Calculated properties

Crystal & Space group & System & Method & Remark & Result \\
\hline
a-InZnO (In:Zn = 1:2) & - & O atom (bonded to 1 In and 4 Zn; to 1 In and 3 Zn without the defect; 3.07 Å from the defect) at an O vacancy (charge 0; the missing O was bonded to 2 In and 2 Zn; nearest metals Zn at 1.5 Å, Zn at 1.6 Å, In at 2.3 Å, In at 2.6 Å and Zn at 2.9 Å) & LAK on r2SCAN geometries & such values missed their lab check; a learned potential made the glass & quadrupole coupling C_Q of ¹⁷O -1.02 MHz \\
GaN(10-10) with OH singly capping each uppermost Ga and H singly capping each uppermost N, 1.0 OH per nm² of which are substituted by Cl & - & lateral cell area of 0.99 nm² & rev-vdW-DF2//r2SCAN+rVV10 & - & shift of the vacuum level from the unmodified surface (against the potential deep in the slab) 0.25 eV \\
a-Al2O3/a-InGa3Zn2O8 stack & - & In atom (bonded to 6 O at 2.06 to 2.41 Å; 2.3 Å from the defect's centre; 5.4 Å into the amorphous InGa3Zn2O8 from the other interface) at an O vacancy (charge 0; 6.5 Å into the amorphous InGa3Zn2O8 from the interface) in a stack & HSE06 & one small model of the interface & intrinsic-atomic-orbital (IAO) charge of In (ground state) 1.13 e \\
H-terminated Si(110) (one H per surface Si atom) & - & etch step (*Si)(*SiH)2Si(OH) + HF(g) → (*SiH)2SiF(OH) + *SiH (HF breaking the Si-Si back bond), periodic slab with a lateral area of 1.25 nm² & r2SCAN+rVV10 & its k-points omit Γ, so the gap may be too wide & highest occupied level of the slab (before the step, relative to vacuum) -5.38 eV; lowest unoccupied level of the slab (before the step, relative to vacuum) -3.31 eV \\
thermal ALD of TiN on N/Ti-terminated TiN(100) from Ti(CH3)2Cp2, then H2, then NH3 & - & doses: 10 Pa for 2 s then 100 Pa for 10 s then 100 Pa for 10 s, with 5 s purges & a mean-field microkinetic model on r2SCAN+rVV10//rev-vdW-DF2 (worse than guessing on published processes) & this model missed its lab check; the model lacks some of a nitride's states, so a lack of growth may be false; the model has no sink for the precursor's carbon, so any that stays limits growth; no sign that the precursor is stable & highest temperature of the ALD window (scanned from 50 to 400 °C) 400 °C \\
NH2NH adsorbed on Ru(0001) precovered with 1.3 chd per nm² & - & 1.59 nm² cell, chd: 1,3-cyclohexadiene & rev-vdW-DF2 & the search may have missed a lower arrangement of the layer & net Bader charge on the adsorbate -0.30 e; work function change on adsorption -0.46 eV; highest harmonic wavenumber of the adsorbate 3347 cm-1 \\
GaSb (gallium(III) antimonide) & #216 & relaxed [100] tensile loading at a fixed hydrostatic pressure of −2 GPa, stress and strain measured from equilibrium at that pressure & r2SCAN & - & transverse strain (along [010], at 15% tensile strain) -2.6 %; transverse strain (along [010], at 17.5% tensile strain) -2.8 %; transverse strain (along [010], at 20% tensile strain) -3.0 %; transverse strain (along [010], at 22.5% tensile strain) -3.3 %; transverse strain (along [010], at 25% tensile strain) -3.6 %; transverse strain (along [010], at 27.5% tensile strain) -3.9 % \\
Si(110)/SiO2/HfO2 stack & - & O atom (bonded to 3 Hf at 2.06 to 2.12 Å; 2.8 Å from the defect's centre; 2.4 Å into the amorphous HfO2 from the SiO2/HfO2 interface nearest the channel's upper face) at an O vacancy (charge +2; 2.9 Å into the amorphous HfO2 from the SiO2/HfO2 interface nearest the channel's upper face) in a stack & HSE06 & one small model of the interface; atoms move off their sites; the defect has rebonded away from its first site & intrinsic-atomic-orbital (IAO) charge of O (ground state) -0.77 e \\
Ge(100) 2×1 with each dimer SH-capped on one atom and H-capped on the other, the SH-capped atoms all on the same side of the row & - & etch step (*Ge)2(*GeH)Ge(SH) + HCl(g) → (*Ge)(*GeH)GeCl(SH) + *GeH (HCl breaking the Ge-Ge back bond), initial geometry of the site Ge: Ge–S 2.26 Å, Ge–Ge 2.45, 2.46 and 2.50 Å, 1.28 nm² in-plane cell & r2SCAN+rVV10 & - & zero-point correction to the activation barrier (from the adsorbed state) -0.08 eV; zero-point correction to the transition-state energy (relative to the separated reactants) -0.04 eV; zero-point correction to the adsorption energy before reaction 0.04 eV; zero-point correction to the reaction energy (from the separated reactants to the product) 0.04 eV \\
the gas-phase protolysis Hf(OH)Cl3 + H2O → Hf(OH)2Cl2 + HCl & - & - & ωB97X-D3(BJ) & - & activation entropy at 298 K and 1 bar (from separated reactants, singlet path) -136.3 J/(mol K); zero-point contribution to the activation enthalpy (from separated reactants, singlet path) -5.7 kJ/mol \\
baddeleyite-type hafnium(IV) oxide & - & F-Lu pair (F_O–Lu_Hf), charge +1, spin 1/2, on the O site with 3 Hf at a mean 2.08 Å, about C1 symmetry, nucleus: O with 3 Hf at 2.06 to 2.17 Å, 2.52 Å from the atom with the most spin & HSE06 & - & net p spin on the atom (in its PAW sphere) 0.146 electrons \\
non-crystalline As2Se3 & - & reaction As-Se + H2 → As-H + H-Se of one molecule with one As-Se bond, for one representative 2.42 Å As–Se bond, attacked As coordinated by 3 Se, leaving Se by 2 As, As–Se–As angle 91° & r2SCAN+rVV10 & a learned potential made the glass & zero-point correction to the energy of the molecule beside the bond before it reacts (relative to the free gas and the empty glass) 0.07 eV \\